Crystal & System & Method & Remark & Result \\
\hline
MeNCH2 adsorbed on hydroxylated α-Al2O3(0001), with 15.3 bridging OH per nm² & molecular adsorption, coverage 0.73 nm⁻² & r2SCAN+rVV10 & - & net Bader charge of the adsorbate 0.04 e; adsorption-induced vacuum level shift -0.45 eV \\
W(NtBu)2(NMe2)2 adsorbed on bare W(110) & molecular adsorption, coverage 0.67 nm⁻² & r2SCAN+rVV10 & partly dissociated, with a bond stretched by over 18%; at best metastable, as a reacted form is lower in r2SCAN+rVV10 & net Bader charge of the adsorbate -1.39 e; work function shift upon adsorption -1.59 eV \\
NO adsorbed on the clean NiSi(010) surface, indexed in the Pnma setting with b shortest & molecular adsorption, coverage 0.89 nm⁻² & r2SCAN+rVV10 & the thin slab distorts; the surface is metastable, as it has a lower form; at best metastable, as a reacted form is lower in r2SCAN+rVV10 & net Bader charge of the adsorbate -1.98 e; work function shift upon adsorption 0.21 eV; absolute value of the Hirshfeld magnetic moment on the adsorbate 0.00 Bohr magnetons \\
atomic C adsorbed on Ru(0001) precovered with 9.8 O per nm² & 1.02 nm² cell & rev-vdW-DF2 & - & net Bader charge of the adsorbate -0.48 e; adsorbate-induced work function change 0.10 eV; highest harmonic vibrational frequency of the adsorbate 671 cm-1 \\
AlMe2(OiPr) adsorbed on bare rutile SnO2(110) & molecular adsorption, coverage 0.78 nm⁻² & r2SCAN+rVV10 & the gap nearly closes, so it's sensitive to the cell and method; at best metastable, as a reacted form is lower in r2SCAN+rVV10 & net Bader charge of the adsorbate 0.20 e; adsorption-induced vacuum level shift -0.38 eV \\
hydroxylated monoclinic HfO2(-111) (2.3 terminal OH and 2.3 bridging OH per nm²) with adsorbed WCl5 & molecular adsorption, coverage 0.76 nm⁻² & r2SCAN+rVV10 & at best metastable, as a reacted form is lower in r2SCAN+rVV10; a bond of the surface opens & net Bader charge of the adsorbate -0.43 e; adsorption-induced vacuum level shift 1.03 eV; absolute value of the Hirshfeld magnetic moment on the adsorbate 1.02 Bohr magnetons \\
benzene adsorbed on bare Cu2O(111) & molecular adsorption, coverage 0.81 nm⁻² & r2SCAN+rVV10 & - & net Bader charge of the adsorbate 0.04 e; adsorption-induced vacuum level shift -0.63 eV \\
BMe3 adsorbed on bare CoSi2(111), ending in a Si-Co-Si trilayer & coverage 0.91 per nm², intact & r2SCAN+rVV10 & - & net Bader charge of the adsorbate -0.05 e; work function shift upon adsorption -0.14 eV \\
SiCl4(ads) on freestanding ML-WSe2 & molecular adsorption, coverage 0.66 nm⁻² & r2SCAN+rVV10 & - & net Bader charge of the adsorbate -0.01 e; adsorption-induced vacuum level shift -0.05 eV \\
SiMe3F adsorbed on amorphous SiO2 with 4.1 OH per nm² & molecular adsorption, coverage 0.69 nm⁻² & r2SCAN+rVV10 & one small patch, and a learned potential made the glass; the surface is metastable, as it has a lower form & net Bader charge of the adsorbate 0.01 e; adsorption-induced vacuum level shift -0.12 eV \\
phenylamine adsorbed on an unpassivated copper (111) surface & molecular adsorption, coverage 1.14 nm⁻² & r2SCAN+rVV10 & - & net Bader charge of the adsorbate 0.05 e; work function shift upon adsorption -1.32 eV \\
NH2 on Rh(111) at an initial Cp coverage of 1.3 nm⁻² & in-plane cell area 1.57 nm² & rev-vdW-DF2 & - & net Bader charge of the adsorbate -0.26 e; adsorbate-induced work function change -0.22 eV; highest harmonic vibrational frequency of the adsorbate 3415 cm-1 \\